W(CO)6 on am-SiO2 with a surface OH concentration of 4.1×10¹⁴ cm⁻², coverage 0.69 per nm², intact by RPBE-D3//r2SCAN+rVV10 (remark: the same calculation in r2SCAN+rVV10 missed its lab check; one small patch, and a learned potential made the glass; the surface is metastable, as it has a lower form) => binding energy to the surface (negative if bound) -0.73 eV